Computed values

LiCuInGaTe4 (I-4) by WC (remark: doubtful: it includes the strain energy of another functional's geometry) -> mixing energy relative to Cu2InGaTe4 and Li2InGaTe4 in the I-4 structure 9.423 meV per atom